Calculated properties

Crystal; Space group; Method; Calculated E_gap [eV]
PtTiF7; P2/c; r²SCAN+rVV10; 1.66
KMnMoO4F; C2/c; DFT-HSE06; 3.53
Ca2MnRuO6; P21/c; DFT-HSE06; 0.00
KLiLa5MoTc4O18; Pc; DFT-HSE06; 1.76